Calculated properties

Calculations on Zr2ScIr6Co3 (No. 12) with PET-OMat-S (machine-learned potential) (remark: doubtful: the cell and its end members may not have kept one structure) yield an energy of mixing from ZrIr2Co and ScIr2Co in the P4/mmm structure of 2.018 meV/atom.

With DFT-LDA, we obtain for ZrSc2Ir6Co3 (C2/m) (remark: doubtful: it includes the strain energy of another functional's geometry) an energy of mixing from ZrIr2Co and ScIr2Co in the P4/mmm structure of 22.62 meV/atom.